Computed values

## ZrPdAg (I4mm)
GGA-PBEsol results
bulk modulus: 150 GPa

## Ti2Si (I4/mcm), on the lattice of Ti2Ge
GGA-PBEsol results
bulk modulus: 124 GPa

## cubic PbSc₄Te₃ (Pm3̄m)
r²SCAN results
bulk modulus: 67 GPa

## hexagonal BrInSe (P6₃mc)
r2SCAN+D3(BJ) results
remark: doubtful: the cell is unstable against strain in DFT
bulk modulus: 25 GPa

## rhombohedral SeZn (R3m)
optB88-vdW results
bulk modulus: 66 GPa
lab value: SeZn (F-43m): bulk modulus 64.57 GPa

## Ta2Ti2BiSb (I4mm)
PET-MAD-S 1.6 (machine-learned potential) results
bulk modulus: 93 GPa

## rhombohedral As₂S₂Se (R3̄m)
PET-OMat-S+D3(BJ) (machine-learned potential) results
bulk modulus: 32 GPa

## HfTiAsP (P63mc)
HSE results
bulk modulus: 144 GPa